At the optB88-vdW//rev-vdW-DF2 level, CCHCHCHCO* dissociation to CCHCHCHC* + O* on O/Rh(111) with an initial coverage of 7.9 O atoms/nm² (1.01 nm² of surface per periodic cell) (remark: the same calculation in rev-vdW-DF2 missed its lab check on clean surfaces' barriers; the layer rearranges into a higher form than its reference, and a lower one may exist; the barrier may be too high, as the path starts above the reactants' lowest state; the search may have missed a lower arrangement of the layer) shows an Ea from the adsorbed reactant of 1.98 eV and an Ea,rev (from separately adsorbed products) of 1.30 eV.

At the r2SCAN+rVV10//rev-vdW-DF2 level, the reaction Ru(acac)(CO)2* → Ru(acac)(CO)* + CO* on Ru(0001) (acac: acetylacetonate) (remark: the same calculation in rev-vdW-DF2 missed its lab check) shows an Ea from the adsorbed reactant of 0.37 eV.

According to r2SCAN+rVV10//rev-vdW-DF2, the surface reaction BH_ad → B_ad + H_ad on Mo(110) in the presence of 8.0 preadsorbed O per nm² (1.12 nm² of surface per periodic cell) (remark: the same calculation in rev-vdW-DF2 missed its lab check on clean surfaces' barriers; the barrier may be too high, as the path starts above the reactants' lowest state) has an Ea from the adsorbed reactant of 0.46 eV, an Ea,rev (from separately adsorbed products) of 0.49 eV and an ETS(covered) − ETS(clean), both relative to the gas phase of 0.62 eV.

At the r2SCAN+rVV10//rev-vdW-DF2 level, cyclo[CH2CH2CH2CH2CH]_ads → cyclo[CH2CH2CH2CHCH]_ads + H_ads at the Co/Si-terminated CoSi2(110) surface (remark: the same calculation in rev-vdW-DF2 missed its lab check) shows an Ea from the adsorbed reactant of 0.55 eV.